DFT results

B2 MnPd, ε_biax = +2.4% in the (001) plane, all other strains zero by HSE (remark: not the ground state) => near-Fermi-level density of states (DOS, window half-width ≈ 0.2 eV) 0.314 states/eV per atom, spin polarisation of the electronic states near the Fermi level -10.70 %, largest single-site spin moment (m_max) 4.522 μB, mean in-plane stress σ∥ (positive = tensile) 4.582 GPa [experiment: unstrained MnPd (CuAuI type, P4/mmm): ordered moment = 4.4 μB (for Mn, 298 K, neutron diffraction)]
CoGa₄IrSc₂ (Amm2), ε_biax = +2% in the (001) plane, all other strains zero by GGA-PBEsol => near-Fermi-level density of states (DOS, window half-width ≈ 0.2 eV) 0.678 states/eV per atom, strain energy 10.64 meV per atom, mean in-plane stress σ∥ (positive = tensile) 5.480 GPa